Simulation summary

PBE predicts that CuNiO2 in No. 115 has a density of states within about 0.2 eV of the Fermi level of 0.614 states/eV per atom.
r2SCAN+D4 gives InAlAsSb in P3m1 (+1.5% biaxial strain in the (10-10) plane) a lowest optical phonon at the zone centre (negative if imaginary) of 47.87 cm⁻¹.
LDA predicts that CdO2Sn in No. 99 has a formation energy of -1.20 eV per atom.
PET-MAD-S 1.6 (machine-learned potential) predicts that CdZn5O6 in Cm (-0.8% uniaxial strain along [001]) has a volume of 12.4 Å³ per atom.
PBEsol predicts that α-CoNaO2 has a lattice constant a of 2.890 Å, a lattice constant c of 15.38 Å, a density of 5.100 g/cm³, a mean distance to the nearest neighbour of 2.023 Å, a shortest distance from Co to its first shell of neighbours of 1.925 Å and a longest distance from Co to its first shell of neighbours of 1.925 Å. In the lab, it shows a = 2.88, c = 15.58 Å (rhombohedral, ABCABC oxygen packing, powder).
GFN1-xTB (tight binding) gives Pb6Se7Sn in No. 139 (uniaxial [001] strain of -1%) an energy relative to the unstrained cell of 2.327 meV/atom and a uniaxial stress, positive in tension of -2.993 GPa.
r2SCAN gives hcp Hf in No. 194 a lattice constant a of 3.193 Å, a lattice constant c of 5.034 Å, a density of 13.34 g/cm³, a mean distance to the nearest neighbour of 3.120 Å, a shortest distance from Hf to its first shell of neighbours of 3.120 Å and a longest distance from Hf to its first shell of neighbours of 3.193 Å. Measurements on Hf (P63/mmc) find a = 3.195, c = 5.051 Å (α, hcp) and a density of 13.31 g/cm³ (α, hexagonal, 293 K).
PBE+D3(BJ) gives MoS4Sn in No. 187 (-2% biaxial strain parallel to (0001)) a volume of 18.8 Å³ per atom.